- B2 RhAl in Pm-3m: DFT-PBEsol compression modulus 213 GPa
- Au2SnBi in Pmmn: PET-OMAD-S (machine-learned potential) compression modulus 85 GPa
- Rh2FeHf3 in No. 123: DFT-r2SCAN compression modulus 172 GPa
- InCdZn6Ca8 in No. 65: PET-MAD-S 1.6 (machine-learned potential) compression modulus 36 GPa
- HgNaCsTe2 in No. 119: SevenNet-l3i5 (machine-learned potential) compression modulus 16 GPa
- CoV8 in No. 139: MEAM (force field) compression modulus 159 GPa
- CuGe2P3 in No. 9: PET-OMAD-S (machine-learned potential) compression modulus 87 GPa; vs experiment: CuGe2P3 (E1, F-43m): bulk modulus 86.7 GPa
- Ba3CaTe2Se2 in Cmmm: PET-MAD-S 1.6 (machine-learned potential) compression modulus 36 GPa
- MnSc6As2 in No. 189: PET-OMat-S (machine-learned potential) compression modulus 71 GPa
- Bi2SSeTe in No. 6: PET-OMat-S+D3(BJ) (machine-learned potential) compression modulus 35 GPa
- MgBeC in F-43m: AFQMC compression modulus 133 GPa
- Al6NiFe5 in No. 65: EAM (force field) compression modulus 77 GPa